Computed values

[SCAN+rVV10] HfPt2Se4Te2 in #8, -2% biaxial strain in the (001) plane: calculated energy gap = 0.00 eV